Calculated properties

- N (nitrogen) (P63/mmc): HSE06+D3 lattice parameter a 3.670 Å, calculated density 1.074 g/cm³, average nearest-neighbor distance 1.102 Å, shortest center-to-vertex distance in the N coordination polyhedron 1.102 Å, distance from N to its farthest first-shell neighbor 1.102 Å; vs experiment: a = 4.04 Å (hexagonal), density = 0.995 g/cm³ (β, hexagonal, X-ray)